DFT results

crystal	space group	functional	result
Cu4La3Ru2	C2/m	r2SCAN meta-GGA	hyperbolic spectral bandwidth Δ(ħω) 0.00 eV; ⟨ε_2^inter⟩ (800–2500 nm) 34
F4Fr2Mg	I4/mmm	r2SCAN meta-GGA	ΔH_f -3.27 eV per atom
CaAg2MgF6	P21/c	r2SCAN meta-GGA	principal EFG component V_zz at the Ag site -3.15 ×10²¹ V/m²; EFG asymmetry (Ag) 0.37; principal EFG component V_zz at the Ca site 0.82 ×10²¹ V/m²; EFG asymmetry (Ca) 0.29; Ca quadrupolar coupling magnitude 0.804 MHz; highest nuclear quadrupole resonance frequency of calcium 0.171 MHz
Nb3Fe8Zn	R3m	r2SCAN meta-GGA	ΔH_f -0.01 eV per atom
As3Ba3Pd2	Cmcm	r²SCAN+rVV10	orbital-resolved DOS at E_F for Ba 5d (eV⁻¹ per Ba atom) 0.13; orbital-resolved DOS at E_F for Pd 4d (eV⁻¹ per Pd atom) 0.27; orbital-resolved DOS at E_F for As 4s (eV⁻¹ per As atom) 0.009; orbital-resolved DOS at E_F for As 4p (eV⁻¹ per As atom) 0.37
Co2Ti5	C2/c	r2SCAN meta-GGA	orbital-resolved DOS at E_F for Ti 3d (eV⁻¹ per Ti atom) 0.47; orbital-resolved DOS at E_F for Co 3d (eV⁻¹ per Co atom) 0.26
Ba4GdMn3O12	R-3m	r2SCAN meta-GGA	average spin moment m_s per Gd site including the moments it induces 6.83 Bohr magnetons
CsMnInCl6	P312	HSE06 hybrid DFT	computed lowest direct bandgap 4.33 eV
AgAuK4P2	C2/m	r²SCAN+rVV10	volume 27.2 Å3/atom
GdMo2O8Tl	P-3m1	r2SCAN meta-GGA	hull distance 39 meV/atom; atomisation energy per atom 5.73 eV per atom; density ρ 4.76 g/cm^3; SOC-corrected formation energy -2.372 eV per atom
CaPdSr3	C2/m	r2SCAN meta-GGA	average QTAIM charge of Sr 0.62 e; average QTAIM charge of Ca 0.91 e; average QTAIM charge of Pd -2.77 e
Cr2Ir3V	Cmmm	r2SCAN meta-GGA	unscreened plasma frequency 4.79 eV; rms band velocity at the Fermi level 4.43 ×10⁵ m/s; bulk resistivity × electron mean free path 10.2 ×10⁻¹⁶ Ω m²; plasma frequency along the direction where it is lowest 3.73 eV; highest plasma frequency ω_p in any direction 5.33 eV; ρλ along the most favorable axis 8.01 ×10⁻¹⁶ Ω m²
C18H15Cl3CoN2	P-1	r²SCAN+rVV10	computed lowest direct bandgap 1.50 eV
Tl2SnTeO6	P-31c	r²SCAN+rVV10 shifted to the HSE06 gap	long-wavelength index of refraction 2.09; high-frequency dielectric constant 4.36; RI at 589 nm 2.18; birefringence in the long-wavelength limit 0.043; birefringence at a wavelength of 589 nm 0.053; V-number 14
Ta5Mn3	P4/mmm	r2SCAN meta-GGA	C11 449 GPa; C12 120 GPa; C13 155 GPa; C33 405 GPa; C44 103 GPa; C66 91.8 GPa
HfRuB4	Cmmm	r2SCAN meta-GGA	ε_2^inter(0.5 eV) 37; ε_2^inter(0.75 eV) 28; ε_2^inter(1 eV) 27; ε_2^inter(1.25 eV) 25; ε_2^inter(1.5 eV) 20; ε_2^inter(2 eV) 19
In2ScY	Cmmm	r2SCAN meta-GGA	Sc–In nearest-neighbor distance 3.22 Å; Y–In nearest-neighbor distance 3.22 Å
BaCa4Sr9	P63/mmc	r2SCAN meta-GGA	ΔH_f 0.06 eV per atom
Cu5Pd6Pt	P2/m	r2SCAN meta-GGA	small-sphere absorption in water over the 400–700 nm range 19 μm²/μm³; small-sphere absorption in water over the 700–1350 nm range 3.7 μm²/μm³
K4P2PtS8	P-1	r²SCAN+rVV10	ΔH_f -0.99 eV per atom
La3BiTe3	R-3	r²SCAN+rVV10	electron density-of-states effective mass 0.79 mₑ; conduction-band effective DOS at room temperature 1.7e+19 cm⁻³; energy difference between the first and second conduction bands 0.11 eV; hole eff. mass 0.88 mₑ; DOS effective mass m*_DOS (holes) 3.4 mₑ; N_v at room temperature 1.6e+20 cm⁻³
GeRh2	Fm-3m	r2SCAN meta-GGA	orbital-resolved DOS at E_F for Rh 4d (eV⁻¹ per Rh atom) 0.66; orbital-resolved DOS at E_F for Ge 4s (eV⁻¹ per Ge atom) 0.11; orbital-resolved DOS at E_F for Ge 4p (eV⁻¹ per Ge atom) 0.19
FeRh2Ti3	Cmmm	r2SCAN meta-GGA	ΔH_f -0.63 eV per atom
AcCm3(PO4)4	Cm	r2SCAN meta-GGA	volume 13.4 Å3/atom